| crystal | space group | functional | E − E(Cm order, 41% unlike pairs) [meV/atom] |
|---|---|---|---|
| BiSbTe3 | Cm | PET-OMat-S+D3(BJ) (machine-learned potential) | 1.777 |